[hybrid DFT (HSE06)] Ga₇AlAs₈ in F4̄3m, #216, interstitial Ag atom, atomically ordered alloy: nearest-neighbour Ag–Al distance, charge state +1 = 2.60 Å
[r2SCAN+rVV10] AlSb in F-43m, interstitial Ag (remark: this charge state isn't settled): nearest-neighbour Ag–Al distance, charge state 0 = 2.69 Å